Simulation summary

| crystal | system | functional | remark | desorption energy [eV] |
|---|---|---|---|---|
| H-covered GaN(0001)-2×2 with N adatoms | reaction H* → H(g) (desorption of a radical) at a surface N adatom, 1.05 nm² cell | rev-vdW-DF2//r²SCAN+rVV10 | not checked against measurements | 4.93 |
| otherwise clean (110)-oriented GaAs surface | reaction H* → H(g) (desorption of a radical) at a surface Ga atom, a neighbouring As bears nothing, 1.35 nm² cell | r²SCAN+rVV10 | not checked against measurements | 1.65 |